| Compound | Space group | Case | Functional | Remark | Result |
|---|---|---|---|---|---|
| luzonite-type Ga3AlAs4 | - | Sn_As center, chemically ordered alloy | r2SCAN with HSE06 band edges | a charge may not be stable; this method missed its lab check | (0/+) level relative to the valence band maximum 0.11 eV; (0/+) level's depth below the conduction band minimum 1.57 eV |
| monoclinic ZrO2 | P21/c | C on O's site next to Sr on Zr's site, in its lowest form at each charge | HSE06 | its two charges lie on unlike sites or axes; not checked against measurements | (0/2+) level relative to the valence band maximum 3.25 eV; shift per unit pressure of the (+2/0) defect level measured from the valence band edge, ET − EV -2 meV/GPa; pressure derivative of the (+2/0) level depth below the conduction-band minimum -1 meV/GPa |
| MgO | Fm-3m | B_Mg center, net magnetization 1 μB (q = 0), 0 μB (q = -1) | HISS | this method missed its lab check | (−/0) level relative to the valence band maximum 7.02 eV; (−/0) level's depth below the conduction band minimum 0.79 eV |
| P_N in free-standing monolayer β-ZrNCl | - | - | rev-vdW-DF2 | one charge is never the lowest in HSE06 (negative U); such values missed their lab check | (+/2+) level relative to the valence band maximum 1.11 eV; (+/2+) level's depth below the conduction band minimum 0.80 eV; vacuum-referenced (+2/+1) charge transition level -5.77 eV; (0/+) level relative to the valence band maximum 0.29 eV; (0/+) level's depth below the conduction band minimum 1.62 eV; vacuum-referenced (+1/0) charge transition level -6.58 eV |
| 4H-SiC | P63mc | Si on C's site next to interstitial H, in its lowest form at each charge | HSE06 | not checked against measurements | (−/+) level relative to the valence band maximum 1.84 eV; shift per unit pressure of the (+1/-1) defect level measured from the valence band edge, ET − EV 8 meV/GPa; pressure derivative of the (+1/-1) level depth below the conduction-band minimum -6 meV/GPa |
| cubic CeO2 | - | Pb on Ce's site | DD-RSH-CAM | spin-orbit coupling matters here, and is left out; r2SCAN misplaces the host's 4f levels; not converged with the cell's size; a charge may not be stable | (3+/4+) level relative to the valence band maximum 1.01 eV; (3+/4+) level's depth below the conduction band minimum 4.12 eV |
| argutite (GeO2) | - | Va_Ge-Sb_Ge pair, ground-state structure at each charge state q | DD-r2SCAN | not checked against measurements | (3−/2−) level relative to the valence band maximum 2.51 eV; shift per unit pressure of the (-2/-3) defect level measured from the valence band edge, ET − EV 8 meV/GPa; pressure derivative of the (-2/-3) level depth below the conduction-band minimum 44 meV/GPa |
| bixbyite In2O3 | - | As_O center, total spin moment of 0 μB in the +3 charge state and 1 μB in the +2 charge state, with a metastable structure in the +3 charge state | HSE06 | it has rearranged away from the named sites; one charge is never the lowest (negative U) | (2+/3+) level relative to the valence band maximum 2.14 eV; (2+/3+) level's depth below the conduction band minimum 0.46 eV |
| Al7BN8 | Cm | Ag_i center, chemically ordered alloy | DD-RSH-CAM | a lower state may be missing; less sure for a partly filled d or f shell; a charge may not be stable; an unsure finite-size correction; this method missed its lab check | (4+/5+) level relative to the valence band maximum 0.02 eV; (4+/5+) level's depth below the conduction band minimum 5.87 eV |
| MgZnO2 | Pmc21 | Co_Mg center, chemically ordered alloy | HSE06 | less sure for a partly filled d or f shell; the host's gap may be too narrow; this method missed its lab check | (0/+) level relative to the valence band maximum 1.63 eV; (0/+) level's depth below the conduction band minimum 2.24 eV |
| B-Nb2O5 | C2/c | Ni_i center | DD-RSH-CAM | a lower state may be missing; less sure for a partly filled d or f shell; a charge may not be stable; this method missed its lab check | (+/2+) level relative to the valence band maximum 4.33 eV; (+/2+) level's depth below the conduction band minimum 0.48 eV; (0/+) level relative to the valence band maximum 4.51 eV; (0/+) level's depth below the conduction band minimum 0.30 eV |
| beta-Si3N4 | P63/m | H_i-Va_Si pair, net magnetization 1 μB (q = 0), 0 μB (q = -1) | r2SCAN | this method missed its lab check | (−/0) level relative to the valence band maximum 0.55 eV; (−/0) level's depth below the conduction band minimum 4.44 eV |
| cubic Y2O3 | - | Bi_Y center, Y site with 6 O ligands, mean bond length 2.28 Å, net spin moment 0 μB when the charge is -2 and 1 μB when it is -3, metastable geometry at charge -3 | DD-r2SCAN | one charge is never the lowest (negative U); the host itself traps this carrier about as well | (3−/2−) level relative to the valence band maximum 6.38 eV; (3−/2−) level's depth below the conduction band minimum 0.43 eV |
| an extra Ru atom in amorphous As2Se3 | - | mean over cells' lowest sites | DD-PBE0 on r2SCAN geometries | not checked against measurements; a learned potential made the glass; the guest binds to a flaw of the glass in some cells | (2+/4+) level relative to the valence band maximum 0.06 eV; (0/2+) level relative to the valence band maximum 0.59 eV; (−/0) level relative to the valence band maximum 1.12 eV |
| zircon-type ZrSiO4 | - | Va_Si center, net magnetization 1 μB (q = -3), 0 μB (q = -4) | HSE06 | one charge is never the lowest (negative U) | (4−/3−) level relative to the valence band maximum 2.78 eV; (4−/3−) level's depth below the conduction band minimum 3.68 eV |
| Dy2O3 | Ia-3 | interstitial Ar | HSE06 | the carriers may be the host's own; a lower state may be missing; the host's gap may be too narrow; this method missed its lab check; 4f levels left out | (−/0) level relative to the valence band maximum 5.24 eV; (−/0) level's depth below the conduction band minimum 0.22 eV |
| GaAlSb2 | P-4m2 | Sn_Al center, chemically ordered alloy | r2SCAN+rVV10 with HSE06 band edges + a hydrogenic model with r2SCAN's band mass | spin-orbit coupling matters here, and is left out; not converged with the cell's size; this method missed its lab check | (0/+) level relative to the valence band maximum 1.08 eV; (0/+) level's depth below the conduction band minimum 0.01 eV |
| interstitial Ni atom in a-SiC:H with 42% H | - | averaged over cells with only the lowest-energy site of each counted | r2SCAN | not checked against measurements; the glass is a bond-switching model | (0/2+) level relative to the valence band maximum 0.03 eV; (−/0) level relative to the valence band maximum 2.12 eV |
| WO3 | P21/c | interstitial Pd | r2SCAN with HSE06 band edges | not converged with the cell's size; a lower state may be missing; a charge may not be stable; less sure for a partly filled d or f shell; the host's gap is unsure | (0/+) level relative to the valence band maximum 3.02 eV; (0/+) level's depth below the conduction band minimum 0.09 eV |
| InGaZnO4 | P2/m | Si_Ga-N_O pair, ordered cation arrangement, O site bonded to 2 Ga and 2 Zn at 2.03 Å on average, net magnetization 1 μB (q = +1), 0 μB (q = 0) | r2SCAN | this method missed its lab check | (0/+) level relative to the valence band maximum 0.68 eV; (0/+) level's depth below the conduction band minimum 1.11 eV |
| Al8SbAs7 | F-43m | C_Al center, ordered-alloy host, Wyckoff position 16e, coordinated by 3 As and 1 Sb (mean bond length 2.49 Å) | r2SCAN with HSE06 band edges | this method missed its lab check | (0/+) level relative to the valence band maximum 1.15 eV; (0/+) level's depth below the conduction band minimum 0.50 eV |
| ScAl7N8 | Cm | Pb_Al center, chemically ordered alloy, 2a site, 4 N neighbors, mean bond length 1.91 Å | HSE06 | spin-orbit coupling matters here, and is left out; a charge may not be stable; the host's gap may be too narrow; this method missed its lab check | (0/+) level relative to the valence band maximum 3.15 eV; (0/+) level's depth below the conduction band minimum 2.19 eV; (−/0) level relative to the valence band maximum 3.37 eV; (−/0) level's depth below the conduction band minimum 1.97 eV; (2−/−) level relative to the valence band maximum 5.16 eV; (2−/−) level's depth below the conduction band minimum 0.18 eV |
| corundum (Al2O3) | - | Si_Al center, net magnetization 0 μB (q = -1), 1 μB (q = -2) | HSE06 | it has rearranged away from the named sites | (2−/−) level relative to the valence band maximum 7.74 eV; (2−/−) level's depth below the conduction band minimum 0.38 eV |
| zinc-blende AlAs | - | vanadium incorporated on the Al sublattice, ground-state structure at each charge state q | r2SCAN | not checked against measurements | (−/0) level relative to the valence band maximum 1.62 eV; shift per unit pressure of the (0/-1) defect level measured from the valence band edge, ET − EV 18 meV/GPa; pressure derivative of the (0/-1) level depth below the conduction-band minimum -37 meV/GPa |
| HfZrO4 | Pc | N_O center, O site, 2 Hf + 2 Zr neighbours at a mean 2.19 Å, net moment 0 μB at charge +5 and 1 μB at charge +4, metastable form at charge +5 | r2SCAN | it has rearranged away from the named sites; one charge is never the lowest (negative U); an unsure charge correction; one charge would lose its carrier to a band; a lower structure may be missing; the host itself traps this carrier about as well; this method missed its lab check | (4+/5+) level relative to the valence band maximum -0.36 eV; (4+/5+) level's depth below the conduction band minimum 4.83 eV |
| Al4Sb3As | P-43m | W on Al's site, an ordered alloy | HSE06 | spin-orbit coupling matters here, and is left out; less sure for a partly filled d or f shell | (0/+) level relative to the valence band maximum 0.64 eV; (0/+) level's depth below the conduction band minimum 0.79 eV |
| Al2SbAs | P-4m2 | Ta on Al's site, an ordered alloy | DD-RSH-CAM | spin-orbit coupling matters here, and is left out; less sure for a partly filled d or f shell; a charge may not be stable | (+/2+) level relative to the valence band maximum 0.07 eV; (+/2+) level's depth below the conduction band minimum 1.35 eV |
| one Ni interstitial in carbon-doped oxide (SiCOH) with one in four bridges being CH2 | - | averaged over cells with only the lowest-energy site of each counted | HSE06 on r2SCAN geometries | not checked against measurements; the glass is a bond-switching model | (+/2+) level relative to the valence band maximum 0.93 eV; (0/+) level relative to the valence band maximum 3.84 eV; (−/0) level relative to the valence band maximum 4.23 eV |
| Ge4Se3S | P-1 | Br_Se center, alloy with ordered site occupancy, 2i crystallographic site with 3 adjacent germanium atoms, 2.56 Å away on average | r2SCAN+rVV10 with HSE06 band edges | this method missed its lab check | (−/+) level relative to the valence band maximum 1.33 eV; (−/+) level's depth below the conduction band minimum 0.12 eV |
| interstitial Ti atom in amorphous hydrogenated silicon carbonitride, a-SiCN:H, containing 39 at.% H | - | averaged over cells with only the lowest-energy site of each counted | r2SCAN | not checked against measurements; the glass is a bond-switching model | (+/2+) level relative to the valence band maximum 0.50 eV; (0/+) level relative to the valence band maximum 1.96 eV |
| MgZnSe2 | P-4m2 | P_Zn center, chemically ordered alloy | r2SCAN+rVV10 with HSE06 band edges | a charge may not be stable; the host's gap may be too narrow | (+/2+) level relative to the valence band maximum 0.51 eV; (+/2+) level's depth below the conduction band minimum 2.43 eV; (2−/−) level relative to the valence band maximum 2.66 eV; (2−/−) level's depth below the conduction band minimum 0.28 eV |
| one Ti atom inserted into a silicon-rich a-SiN:H network containing 13% hydrogen | - | averaged over cells with only the lowest-energy site of each counted | DD-PBE0 on r2SCAN geometries | not checked against measurements; the glass is a bond-switching model; the guest binds to a flaw of the glass in some cells; charge or spin leaves the guest in some cells; an electronic state is unsure; inside a band | (3+/4+) level relative to the valence band maximum -0.58 eV |